DFT results

At the LDA against the same mixture relaxed again level, TbLuBr3 (C2/m) (compare: mixture) shows an energy in LDA above the mixture of its competing phases of 39 meV per atom.
At the LDA against the same mixture relaxed again level, Y3Si2 (R-3) (compare: mixture) shows an energy in LDA above the mixture of its competing phases of 67 meV per atom.
At the LDA against the same mixture relaxed again level, Ta4CN3 (P63/mmc) (compare: mixture) shows an energy in LDA above the mixture of its competing phases of 24 meV per atom.
According to LDA against the same mixture relaxed again, aluminum diboride (P6/mmm) (compare: mixture) has an energy in LDA above the mixture of its competing phases of 3 meV per atom.
At the LDA against the same mixture relaxed again level, NaHgVO4 (Imma) (compare: mixture) shows an energy in LDA above the mixture of its competing phases of -7 meV per atom.
At the LDA against the same mixture relaxed again level, Ti2TaMo3Ru (Pnma) (compare: mixture) shows an energy in LDA above the mixture of its competing phases of 45 meV per atom.
At the LDA against the same mixture relaxed again level, RbBa4O4 (I4/m) (compare: mixture) shows an energy in LDA above the mixture of its competing phases of 103 meV per atom.
At the LDA against the same mixture relaxed again level, ScHf3P4 (Pm-3m) (compare: mixture) shows an energy in LDA above the mixture of its competing phases of 37 meV per atom.
At the LDA against the same mixture relaxed again level, Y5Cu4Sb3 (P-3m1) (compare: mixture) shows an energy in LDA above the mixture of its competing phases of 57 meV per atom.
At the LDA against the same mixture relaxed again level, Cs3LaF6 (Ia-3) (compare: mixture) shows an energy in LDA above the mixture of its competing phases of 65 meV per atom.
According to LDA against the same mixture relaxed again, Ba13Au14Bi14 (P-3) (compare: mixture) has an energy in LDA above the mixture of its competing phases of 38 meV per atom.
According to LDA against the same mixture relaxed again, V4C3S2 (P-3m1) (compare: mixture) has an energy in LDA above the mixture of its competing phases of 52 meV per atom.